DFT results

We ran r²SCAN on La4 Na2 O1 S11 Ta2 (space group No. 1) and found that its harmonic mean of the directional hole effective masses is 0.790 mₑ, its max. Γ phonon freq. (computed cell) is 662.8 cm-1 and its formation energy referenced to the P21/c phases of NaLa2TaO6 and NaLa2TaS6 is 16.13 meV per atom. We ran AM05 on Na2LaScSeS3 (space group Pm) and found that its harmonic mean of the directional hole effective masses is 0.598 mₑ. When MgThI6 (space group P-31m) is calculated with BEEF-vdW, the harmonic mean of the directional hole effective masses is 1.736 mₑ, the VRH shear modulus G is 4.09 GPa, the VRH Young's modulus is 10.35 GPa, the elastic constant C11 is 10.83 GPa, the elastic constant C12 is 3.10 GPa and the elastic constant C13 is 2.37 GPa. When I3 Mg1 Tl1 (space group No. 11) is calculated with rVV10, the harmonic mean of the directional hole effective masses is 0.531 mₑ, the VRH shear modulus G is 6.88 GPa, the VRH Young's modulus is 18.43 GPa, the max. Γ phonon freq. (computed cell) is 216.2 cm-1, the polycrystalline Poisson's ratio ν (Hill average) is 0.340 and the vL (polycrystal) is 2.291 km s⁻¹. When NaLi3Sr2O4 (space group Cm) is calculated with GGA-PBEsol (remark: doubtful), the harmonic mean of the directional hole effective masses is 1.664 mₑ. We ran optB88-vdW on Au2 C4 K1 Rb1 (space group No. 115) (remark: doubtful) and found that its harmonic mean of the directional hole effective masses is 0.736 mₑ. When C1 F1 Lu1 N2 (space group No. 63) is calculated with r²SCAN, the harmonic mean of the directional hole effective masses is 0.929 mₑ, the VRH shear modulus G is 59.48 GPa, the VRH Young's modulus is 149.0 GPa, the polycrystalline Poisson's ratio ν (Hill average) is 0.253 and the vL (polycrystal) is 5.106 km s⁻¹. When Ga1 Li1 Mn2 O4 (space group No. 121) is calculated with TASK (remark: not the ground state), the harmonic mean of the directional hole effective masses is 1.302 mₑ and the maximum atom-resolved spin moment is 4.547 Bohr magnetons.